First-principles data

free-standing HfO₂ slab (parent phase: tetragonal P42/nmc, orientation: (110), cation layers: 6), symmetry-restricted bare slab, Miller indices for a 3.6 × 3.6 × 5.2 Å cell by one-shot HSE06 on r2SCAN+rVV10 orbitals and geometries (remark: not checked against measurements; keeps its phase only while its symmetry is held) → γ_surf (mean of both faces) 1.87 J m⁻², E_rel (reference: bulk monoclinic P21/c) 660.2 meV per cation